compound  functional  remark  result
ScF$_{3}$ (110)/K$_{3}$As (10$\bar{1}$0) interface  r2SCAN+rVV10  -  separation work 0.758 J m⁻²; shortest interatomic distance across the interface 2.45 Å; interfacial dipole energy 3.19 eV
TeO$_{2}$ (110)/GaP (111)B interface  r2SCAN+rVV10  -  separation work 1.21 J m⁻²; shortest interatomic distance across the interface 1.83 Å; interfacial dipole energy -0.742 eV
Na (100)/W$_{2}$B (211) interface  r2SCAN+rVV10  -  separation work 1.37 J m⁻²; shortest interatomic distance across the interface 2.60 Å; ΔΦ (Na relative to W$_{2}$B) -2.25 eV
ScSi (111)/Sc$_{2}$O$_{3}$ (110) interface  r2SCAN+rVV10  this method failed a lab check: work of separation  separation work 1.30 J m⁻²
NdMg$_{2}$ (100)/RuO$_{2}$ (110) interface  r2SCAN+rVV10  -  separation work 4.18 J m⁻²; shortest interatomic distance across the interface 1.95 Å; ΔΦ (NdMg$_{2}$ relative to RuO$_{2}$) -2.39 eV
LaOS (201)/AgCl (110) interface  r2SCAN+rVV10  -  separation work 1.13 J m⁻²; shortest interatomic distance across the interface 2.13 Å; interfacial dipole energy -0.684 eV
Fm-3m Pd(111) on I4/mcm W5Si3(101)  r2SCAN+rVV10  -  separation work 4.72 J m⁻²; shortest interatomic distance across the interface 2.38 Å; ΔΦ (Pd relative to W$_{5}$Si$_{3}$) 0.572 eV
CaHCl (001)/Cu$_{2}$ZnGeSe$_{4}$ (001) interface  r2SCAN+rVV10  -  separation work 0.418 J m⁻²; shortest interatomic distance across the interface 2.66 Å; interfacial dipole energy -0.175 eV
P-3m1 CaMg2As2(0001) on F-43m BN(100)  r2SCAN+rVV10  -  separation work 2.21 J m⁻²; shortest interatomic distance across the interface 1.99 Å; interfacial dipole energy -1.72 eV
P63/mmc Tl(10-11) on P-6m2 WC(10-11), fit 4  r2SCAN+rVV10  -  separation work 1.96 J m⁻²; shortest interatomic distance across the interface 2.75 Å; ΔΦ (Tl relative to WC) -0.627 eV
cubic BN (110)/BaO$_{2}$ (110) interface, fit 3  r2SCAN+rVV10  -  separation work 0.942 J m⁻²; shortest interatomic distance across the interface 1.53 Å; interfacial dipole energy 3.29 eV
Al (100)/TaAs (103) interface  r2SCAN+rVV10  -  separation work 1.73 J m⁻²; shortest interatomic distance across the interface 2.50 Å; ΔΦ (Al relative to TaAs) -0.510 eV
Fm-3m ZrC(100) on R-3c Ba3W2O9(11-20)  r2SCAN+rVV10  this method failed a lab check: work of separation  separation work 0.569 J m⁻²
P6222 NbGe2(10-10) on F-43m AlP(110)  r2SCAN+rVV10  this method failed a lab check: work of separation  separation work 1.68 J m⁻²
ZnSe (110)/InP (110) interface  r2SCAN+rVV10  -  separation work 1.36 J m⁻²; shortest interatomic distance across the interface 2.33 Å; interfacial dipole energy 0.108 eV
Ag (111)/NaLuS$_{2}$ (0001) interface  r2SCAN+rVV10  this method failed a lab check: work of separation  separation work 0.431 J m⁻²